Cl adsorbed on clean Ag(111), coverage 3.5 nm⁻² (0.86 nm² surface cell) was studied in RPBE//r2SCAN+rVV10 (remark: r2SCAN+rVV10 missed its lab check on level shifts), where its work function equals 5.29 eV and its change in work function from the unmodified surface equals 1.03 eV.
an adlayer of Al(CH3) on Ni(111) (0.85 nm² cell) was studied in rev-vdW-DF2 (remark: the surface itself rearranges; at best metastable in rev-vdW-DF2), where its work function (13.0 per nm²) equals 3.84 eV and its mean Bader charge per adsorbate (13.0 per nm²) equals 1.03 e.
atomic carbon adsorbed as a layer on Si-terminated Mo$_{5}$Si$_{3}$(110) (surface cell area 1.01 nm²) was studied in rev-vdW-DF2 (remark: the surface itself rearranges), where its work function (12.9 per nm²) equals 5.39 eV and its mean Bader charge per adsorbate (12.9 per nm²) equals -1.80 e.
P adatom layer on the Al-terminated (001) face of the θ phase, CuAl$_{2}$ (surface cell area 1.46 nm²) was studied in rev-vdW-DF2, where its work function (0.7 per nm²) equals 4.34 eV and its mean Bader charge per adsorbate (0.7 per nm²) equals -1.84 e.
Within RPBE on rescaled r2SCAN geometries, a substrate-free layer, 1.09 nm thick, parallel to the (110) plane of Ir in Fm$\bar{3}$m (thickness of 8 atomic planes) (remark: this method missed its lab check on elements' work functions) is found to have a work function of 4.68 eV.
Within rev-vdW-DF2, N adatom overlayer on Si-terminated WSi$_{2}$(112) (tetragonal phase) (surface cell area 1.24 nm²) is found to have a work function (0.8 per nm²) of 4.65 eV, a mean Bader charge per adsorbate (0.8 per nm²) of -1.97 e, a work function (2.4 per nm²) of 4.68 eV and a mean Bader charge per adsorbate (2.4 per nm²) of -1.99 e.
Within RPBE//r2SCAN+rVV10, I adsorbed on clean Cu(100), coverage 3.9 nm⁻² (1.01 nm² surface cell) (remark: r2SCAN+rVV10 missed its lab check on level shifts) is found to have a work function of 4.25 eV and a change in work function from the unmodified surface of -0.09 eV.
Within rev-vdW-DF2, an adlayer of NH on Co/Si-terminated CoSi(100) (1.17 nm² cell) is found to have a work function (0.9 per nm²) of 4.52 eV, a mean Bader charge per adsorbate (0.9 per nm²) of -1.36 e, a work function (3.4 per nm²) of 3.87 eV, a mean Bader charge per adsorbate (3.4 per nm²) of -1.31 e, a work function (5.1 per nm²) of 3.50 eV and a mean Bader charge per adsorbate (5.1 per nm²) of -1.29 e.
H adsorbed on clean Al(100), coverage 9.4 nm⁻² (1.27 nm² surface cell) was studied in r2SCAN+rVV10 (remark: this method missed its lab check on level shifts), where its work function equals 4.29 eV and its change in work function from the unmodified surface equals -0.13 eV.
A freestanding 0.49-nm-diameter nanowire oriented along the [100] direction of NbP in I4$_{1}$md (4 atoms/cell, cell formula Nb$_{2}$P$_{2}$) was studied in PBEsol on rescaled r2SCAN geometries (remark: this method missed its lab check on elements' work functions; counted from a Fermi level inside its gap), where its work function equals 4.17 eV.
Within rev-vdW-DF2, OH/NbSi$_{2}$(10$\bar{1}$2) adlayer system with Si termination (surface cell area 1.53 nm²) (remark: the surface itself rearranges) is found to have a work function (13.7 per nm²) of 3.89 eV and a mean Bader charge per adsorbate (13.7 per nm²) of -0.80 e.
Within RPBE on rescaled r2SCAN geometries, a freestanding 0.45-nm-diameter nanowire oriented along the [111] direction of RhSi in P2$_{1}$3 (10 atoms/cell, cell formula Rh$_{5}$Si$_{5}$) (remark: this method missed its lab check on elements' work functions; partly reconstructed from the ideal cut) is found to have a work function of 4.35 eV.
Within RPBE on rescaled r2SCAN geometries, a substrate-free layer, 1.24 nm thick, parallel to the (100) plane of CoSi$_{2}$ in Fm$\bar{3}$m (thickness 9 atomic layers, two Si-terminated surfaces, plus an ordered top-side Cl adlayer, areal density 7.1 at./nm²) (remark: this method missed its lab check on elements' work functions) is found to have a work function (mean of the top and bottom faces) of 5.05 eV.
Within rev-vdW-DF2, an adlayer of CH3C on Si/Ti-terminated C54-TiSi2(131) (axes a < b < c) (1.11 nm² cell) (remark: a forced packing, past saturation) is found to have a work function (10.9 per nm²) of 3.56 eV and a mean Bader charge per adsorbate (10.9 per nm²) of -1.63 e.
A substrate-free layer, 0.75 nm thick, parallel to the (111) plane of Mo$_{3}$Al in Pm$\bar{3}$n (11 atomic layers, symmetric Al termination) was studied in PBEsol on rescaled r2SCAN geometries (remark: this method missed its lab check on elements' work functions), where its work function equals 4.23 eV.
Within RPBE on rescaled r2SCAN geometries, a substrate-free layer, 0.79 nm thick, parallel to the (101) plane of Al$_{3}$Ti in I4/mmm (D022 structure, 9 atomic layers, both faces Al-terminated and cut 0.87 Å above the next Al layer) (remark: this method missed its lab check on elements' work functions) is found to have a work function of 3.95 eV.